Simulation summary

PBEsol run on Zn2 cluster adsorbed on monolayer WS2, most stable structure located, not reacted with the substrate (remark: the same calculation in r2SCAN+rVV10 missed its lab check) finished: −E_form per atom of the adsorbed cluster, relative to isolated adatoms (positive = stable) = 0.13 eV, single-atom removal energy, referenced to an isolated adatom on the surface = 0.25 eV, energy per atom above the bulk-metal reference = 1.34 eV, Eb = (E_slab + n E_atom − E_cluster/slab)/n = 0.24 eV
PBEsol with a finer k-mesh on r2SCAN+rVV10 geometries run on short-circuited bottom SrRuO3(001) (SrO-terminated) / tetragonal P4mm PbTiO3(001) / top Ag(001) capacitor, 17-cation-plane film with TiO2 terminations, cubic-perovskite SrRuO3 and fcc Ag matched to the film in-plane lattice, sharp interfaces, single domain, P pointing toward the bottom interface (remark: the same calculation in HSE06 missed its lab check; the top electrode is strained by up to 5.0%; sensitive to the k-mesh; carriers spilled into the film in r2SCAN+rVV10, so barriers and fields reflect a pinned band edge, not the interface) finished: Φn (P pointing away from the interface) = 0.85 eV, electron injection barrier at the electrode to which the polarization points = -0.31 eV, p-type SBH (polarization away from the interface) = 0.77 eV, p-type SBH (polarization into the interface) = 1.94 eV
HSE06 on r2SCAN geometries run on amorphous Ga-Zn mixed oxide with a molar Ga-to-Zn ratio of 1:2, O atom (neighbours Zn at 1.97 Å (which has 4 O), Zn at 1.98 Å (4 O), Zn at 2.02 Å (3 O), Zn at 2.05 Å (4 O); 3.86 Å from the defect) at an O vacancy holding one H (charge 0; as H on metal; the missing O was bonded to 1 Ga and 3 Zn; nearest metals Zn at 1.7 Å, Zn at 2.0 Å, Zn at 2.1 Å, Ga at 2.2 Å and Zn at 3.3 Å) (remark: a learned potential made the glass; this form is never the stable one in HSE06) finished: s contribution to the local spin moment in the PAW sphere = 0.004 electrons, p-orbital spin population in the atom's PAW sphere = 0.033 electrons
RPBE//r2SCAN+rVV10 run on O-adsorbed Rh(111) (θ = 4.0 O/nm², initially adsorbate-free surface), reaction O(g) → O(surface), 0.75 nm² slab cell (remark: r2SCAN+rVV10 missed its lab check; r2SCAN+rVV10's magnetism here may be an artefact) finished: ΔEr averaged over coverage from 0 to this value = -4.60 eV
LAK on r2SCAN geometries run on amorphous phase of In-Ga-Zn-O with 2:3:1 cation stoichiometry, Ga atom (bonded to 4 O; 3.79 Å from the defect) at interstitial H (charge -1; as a hydroxyl; nearest metals Ga at 2.5 Å, In at 2.7 Å, In at 2.8 Å, In at 3.0 Å and Ga at 3.0 Å) (remark: such values missed their lab check; a learned potential made the glass; it may ionize in a larger cell; metals trap two of the electrons, and in HSE06 such forms are almost never as stable as charge +1) finished: quadrupole interaction constant C_Q of the ⁷¹Ga nucleus = 26.6 MHz
TASK on r2SCAN geometries run on GaP (F-43m) with Se replacing 1.56% of the P atoms (3.9×10²⁰ cm⁻³), periodic neutral impurities, r2SCAN lattice of the undoped host, spin-orbit coupling neglected (remark: not checked against measurements) finished: Fermi velocity relative to that of the undoped band, corrected for supercell zone folding = 1, unfolded spectral weight at the Fermi wave vector kF = 88 %, selenium admixture in the band at the Fermi energy = 2.3 %, projection of the pristine host band onto the atom the dopant replaces, at the Fermi surface = 0.6 %
r2SCAN on HSE06 geometries run on alpha-quartz SiO2 [P3_221], osmium at the silicon position (Os_Si), charge +2, spin 1, about C2 symmetry, nucleus: Si with 4 O at 1.58 to 1.72 Å, 3.27 Å from the atom with the most spin, mean of 2 alike (remark: the ground state is unsure) finished: net unpaired spin inside the atomic Voronoi polyhedron = 0.006 electrons
rev-vdW-DF2 run on SiF4(ads) → SiF3(ads) + F(ads) on Si-terminated PtSi(011), axes b < a < c, at an Si precoverage of 10.1 nm⁻², slab cell with a surface area of 1.58 nm² (remark: this method missed its lab check on clean surfaces' barriers; the clean surface was searched harder than the layer) finished: ΔETS relative to the clean surface (gas-phase reference for both) = -0.06 eV
RPBE//r2SCAN+rVV10 run on GaN(0001) (initially 0.75 ML NH2 + 0.25 ML NH3 filling the Ga top sites) with 8.6 Br atoms per nm² in place of NH2, reaction NH2(surface) + 1/2 Br2(g) → Br(surface) + 1/2 N2(g) + H2(g), 1.05 nm² slab cell (remark: not checked against measurements; a rebuilt layer, which a real surface needn't reach; the polar slab has an unscreened field) finished: ΔEr averaged over coverage from 0 to this value = -0.30 eV
HSE06 ΔSCF on r2SCAN+rVV10 geometries run on amorphous HfO2 surface at a coverage of 6.7 OH per nm², surface Hf atom (bonded to 7 O, and to Si of the adsorbate; 3.3 Å below the adsorbate-free surface's top heavy atom) beside intact adsorbed SiH2, coverage = 0.84/nm2 (remark: its lab check passed, but had no case like this; one small patch, and a learned potential made the glass; at best metastable, as a reacted form is lower; a bond of the surface opens; less sure for a transition metal in a compound) finished: Hf 4f7/2 core-level shift with respect to the substrate line = -0.59 eV
RPBE-D3//r2SCAN+rVV10 run on MoCl5/Si(110):H, with each top-layer Si bonded to a single H, non-dissociative adsorption, θ = 0.80 nm⁻² (remark: not checked against measurements; the gap nearly closes, so it's sensitive to the cell and method) finished: binding energy to the surface (negative if bound) = -0.57 eV
HSE06 run on cubic Y2O3, iron diffusing interstitially, path: the lowest for long-range travel, charge +3 (remark: not checked against measurements) finished: diffusion energy barrier = 1.53 eV, activation volume for migration (positive when the barrier increases with pressure) = -2.3 Å³
LAK on r2SCAN geometries run on amorphous In-Ga mixed oxide with a molar In-to-Ga ratio of 1:5, Ga atom (bonded to 5 O; 3.77 Å from the defect) at interstitial H (charge +1; as a hydroxyl; nearest metals Ga at 2.3 Å, Ga at 2.6 Å, Ga at 2.8 Å, Ga at 2.8 Å and Ga at 2.8 Å) (remark: such values missed their lab check; a learned potential made the glass; the sign means little, as η is near 1) finished: quadrupole interaction constant C_Q of the ⁷¹Ga nucleus = 21.6 MHz
HSE06 run on rutile SnO2, chromium at the tin position (Cr_Sn), charge +1, spin 1/2, about D2h symmetry, nucleus: Sn with 6 O at 2.05 to 2.14 Å, 3.72 Å from the atom with the most spin, mean of 4 alike (remark: the ground state is unsure) finished: net unpaired spin inside the atomic Voronoi polyhedron = 0.002 electrons, atomic s spin population ρs (PAW sphere) = 0.001 electrons, p-orbital spin population in the atom's PAW sphere = 0.002 electrons, d-projected spin magnetization within the atom's PAW sphere = 0.001 electrons
PBEsol run on theta-Al2O3 [C2/m], diffusion of the Ca_Al-V_Al complex, path: the lowest for long-range travel along one line, charge -4 (remark: depends on the cell's size; a rival form or path lies close; not checked against measurements) finished: activation volume for migration (positive when the barrier increases with pressure) = 10.1 Å³, rate of change of the diffusion barrier with equibiaxial tensile strain in the (001) plane = -399 meV/%, change in migration barrier per unit tensile strain, uniaxial stress along [100] = -40 meV/%
optB88-vdW//rev-vdW-DF2 run on reaction AlH2(Me-amd)* → AlH2* + Me-amd* on Al-terminated NiAl(100), Me-amd: N,N'-dimethylacetamidinate (remark: this method puts whole depositions too far uphill) finished: ΔEr (each adsorbed species calculated separately) = 0.16 eV